Q: What does r2SCAN+rVV10 give for a neutral potassium vacancy defect (Vac_K) in tetragonal ordered Cs1.5K0.5S [P-4m2] (24 atoms per supercell, pure elements as reference)?
A: The E_f is 2.82 eV.

Q: What does TM give for a neutral silver self-interstitial (Ag_i) in tetragonal CaAu4Ag2 [I4/mmm] (28 atoms per supercell, pure elements as reference) (remark: doubtful: it includes the strain energy of another functional's geometry)?
A: The E_f is 2.23 eV.

Q: What does HSE06 give for a neutral aluminum vacancy defect (Vac_Al) (next to 4 P) in trigonal Ga2Al2P3As [P3m1] (32 atoms per supercell, pure elements as reference) (remark: doubtful: it includes the strain energy of another functional's geometry)?
A: The E_f is 5.56 eV.

Task: estimate the HSE06 result for a neutral palladium vacancy defect (Vac_Pd) (6-fold site) in monoclinic Sr3Pd8Au [C2/m] (36 atoms per supercell, pure elements as reference) (remark: doubtful: it includes the strain energy of another functional's geometry).
Answer: E_f 0.90 eV

Task: estimate the PBEsol result for a neutral V vacancy in VMo [Fd-3m] (32-atom cell, V-rich).
Answer: E_f 3.60 eV

Q: What does PET-MAD-S 1.6+D3(BJ) (machine-learned potential) give for a neutral selenium vacancy (Vac_Se) (site 1 of 4) in orthorhombic elemental selenium (Se) [P2_12_12_1] (32 atoms per supercell, pure elements as reference)?
A: The E_f is 0.13 eV.

Q: What does optB88-vdW give for neutral gallium on the arsenic site (Ga_As) (site 4 of 4) in monoclinic Ga7P2As4Sb [Cm] (42 atoms per supercell, pure elements as reference) (remark: doubtful: it includes the strain energy of another functional's geometry)?
A: The E_f is 1.73 eV.

Task: estimate the PBEsol result for a neutral aluminum vacancy defect (Vac_Al) (site 3 of 3) in tetragonal Hf2CoAl8 [P4/mmm] (33 atoms per supercell, pure elements as reference).
Answer: E_f 1.95 eV

Task: estimate the r2SCAN+SOC result for a neutral silicon vacancy defect (Vac_Si) (site 2 of 3) in orthorhombic SrLaSi3 [Cmcm] (30 atoms per supercell, pure elements as reference) (remark: doubtful: it includes the strain energy of another functional's geometry).
Answer: E_f 0.08 eV

Q: What does r2SCAN+D3(BJ)+SOC give for a neutral tungsten vacancy defect (Vac_W) in A15 W3Si [Pm-3n] (32-atom host supercell, Si-rich regime)?
A: The E_f is 1.81 eV.

Q: What does r2SCAN give for neutral zirconium on the gallium site (Zr_Ga) in orthorhombic Zr5Ga2Sb [Fmmm] (32 atoms per supercell, pure elements as reference)?
A: The E_f is 2.14 eV.

Task: estimate the HSE06 result for a neutral bromine vacancy defect (Vac_Br) in tetragonal Ba2F2BrI [P4mm] (24 atoms per supercell, pure elements as reference) (remark: doubtful: it includes the strain energy of another functional's geometry).
Answer: E_f 4.26 eV

Task: estimate the r2SCAN+rVV10 result for neutral indium on the gallium site (In_Ga) in orthorhombic InGa2Al2N5 [Imm2] (30 atoms per supercell, pure elements as reference).
Answer: E_f 1.44 eV

Q: What does PBEsol give for a neutral Zn-on-Te antisite (next to 3 Cd and 1 Zn) in MgCd3ZnTe5 [Cm] (30-atom cell, from the pure elements) (remark: doubtful)?
A: The E_f is 3.16 eV.

Task: estimate the PET-OMat-S (machine-learned potential) result for a neutral indium vacancy defect (Vac_In) (next to 3 S and 3 Te) in trigonal In2GeSTe2 [P3m1] (24 atoms per supercell, pure elements as reference).
Answer: E_f 0.38 eV

Task: estimate the PBEsol result for a neutral Tl-on-Os antisite in OsTlO3 [R-3] (40-atom cell, from the pure elements).
Answer: E_f 0.62 eV